Si(100)(2×1) saturated with one NH$_{2}$/H pair per dimer (all NH$_{2}$ on one side of the row), reaction C4H9S* → C4H8 + SH* at a full inhibitor layer of butanethiol (bound by BuSH + NH2* → C4H9S* + NH3; 3.4 per nm²), surface cell area 1.18 nm² by r2SCAN+rVV10 -> length of the H-S bond created by the reaction, measured in the product 1.36 Å